DFT results

compound	case	functional	remark	result
wurtzite GaN	complex of calcium on the gallium site and beryllium on the gallium site (Ca_Ga–Be_Ga), charge -1, spin 1/2, about C1 symmetry, nucleus: Ga with 4 N at 1.94 to 1.96 Å, 3.25 Å from the atom with the most spin	HSE06	-	quadrupole coupling eQVzz/h of ⁶⁹Ga -8.83 MHz; field-gradient asymmetry η 0.27; net spin on the atom (in its Voronoi cell) -0.002 electrons; net s spin on the atom (in its PAW sphere) -0.001 electrons; net p spin on the atom (in its PAW sphere) -0.001 electrons
β-Ga2O3	complex of a gallium vacancy and beryllium on the gallium site (V_Ga–Be_Ga), charge -1, spin 1/2, on the Ga site with 4 O at a mean 1.84 Å and the Ga site with 6 O at a mean 2.00 Å, about C1 symmetry, nucleus: Ga with 5 O at 1.87 to 1.99 Å, part of the defect, 3.3 Å from the atom with the most spin	HSE06	this charge is never the stable one; the ground state is unsure; the sign means little, as η is near 1	quadrupole coupling eQVzz/h of ⁶⁹Ga 30.8 MHz; field-gradient asymmetry η 0.95